Ca1 F8 Mg3 (space group Pm-3m) / PBE / largest normal-mode wavenumber at the simulation cell's Brillouin-zone center: 458.7 cm-1
InAl2As2P (space group P3m1), neutral P-on-As antisite (next to 4 Al), 54-atom cell / r2SCAN / mean outward displacement of first-shell atoms from the defect site: -0.059 angstrom / maximum atomic displacement in the host lattice: 0.062 angstrom
InAlN2 (space group Pmn21) / PBEsol (remark: doubtful) / εs: 11.2
CuGaSTe (space group R3m), (11-20) surface, 4.0 Å film / AM05 (remark: doubtful: it includes the strain energy of another functional's geometry) / specific surface energy: 0.25 J m⁻²
TiHf2C2N (space group I4mm), neutral C vacancy (next to 5 Hf and 1 Ti), 30-atom cell, from the pure elements / RPBE (remark: doubtful: it includes the strain energy of another functional's geometry) / E_form: 1.24 eV
wurtzite boron nitride, neutral vacancy on the boron sublattice (V_{B}), calculated in a cell of 36 atoms / PBE+D3 (remark: doubtful: the moment doesn't fit the electron count, so bands are partly filled on this k-mesh) / net spin magnetisation per cell: 1.875 μB / maximum local spin moment: 0.589 μB
C1 N1 Ti2(10-10) (space group P-3m1), thickness t = 10.4 Å / r2SCAN / work function: 2.93 eV
Al2 As4 Ga3 P1 (space group Cm) / PBEsol / computed electronic band gap: 1.21 eV